First-principles data

Task: estimate the DFT-PBEsol result for Fe3MnPtNi [P4mm, #99] ((001) in-plane biaxial strain of -2.25%) (remark: doubtful).
Answer: density of states within about 0.2 eV of the Fermi level 0.880 states/eV per atom, spin polarisation near the Fermi level 2.73 %, largest spin moment on one atom 2.578 μB, energy relative to the unstrained cell 15.03 meV/atom and mean in-plane stress, positive in tension -9.448 GPa

Q: What does HSE06@PBE give for Ag3AsSe3 [R3c] (at 4.5 GPa)?
A: The theoretical band gap is 0.97 eV.

Q: What does WC give for Cu4In3AlO8 [P2/m, #10] (pressure: 2 GPa)?
A: The theoretical smallest direct gap is 0.598 eV.

Q: What does DFT-PBEsol give for BaCaTi2O6 [Fm-3m] (+3% biaxial strain in the (110) plane, other dimensions held)?
A: The lowest optical phonon at the zone centre (negative if imaginary) is -250.2 cm⁻¹.

Q: What does DFT (LDA) give for a two-dimensional crystal of SnS2?
A: The lattice constant a is 3.619 Å, the mean distance to the nearest neighbour is 2.555 Å and the height between the outermost atoms is 2.940 Å.

Q: What does DFT-PBE give for CuCo2GaO4 [C2/m, #12]?
A: The density of states within about 0.2 eV of the Fermi level is 0.256 states/eV per atom.

Task: estimate the Stillinger-Weber (force field) result for Cd2Zn2TeSe3 [Fmm2].
Answer: volume 26.6 Å³ per atom

Task: estimate the DFT-PBEsol result for Ti3Mo3Al4 [Amm2, #38].
Answer: longest distance from Ti to its first shell of neighbours 3.345 Å